Calculated properties

PET-OMat-S (machine-learned potential) gives CoKSe2 (C2/c) (remark: not the ground state) a polycrystalline shear modulus in the Voigt-Reuss-Hill approximation of 6.54 GPa, a VRH-averaged elastic modulus E of 17.33 GPa, a Voigt-Reuss-Hill Poisson ratio ν_VRH of 0.325, a longitudinal sound velocity vl (polycrystalline) of 2.514 km s⁻¹, a transverse elastic wave velocity in the polycrystal of 1.280 km s⁻¹ and an elastic-constant Debye temperature TD of 143.0 K.